Calculations on MgCu2SiTe4 (space group Pc) with r2SCAN+rVV10 yield an atomic volume of 27.4 Å³ per atom.